Simulation summary

| Formula | Symmetry | Case | Theory | Near-Fermi-level density of states (DOS, window half-width ≈ 0.2 eV) [states/eV per atom] |
|---|---|---|---|---|
| Al₄ZnPd (11-20) surface | R-3m | film 6.2 angstroms in thickness | DFT (PBEsol) | 0.450 |
| ZrV2CN2 | P3m1 | (11-20) surface, 9.1 Å film | PW91 | 0.527 |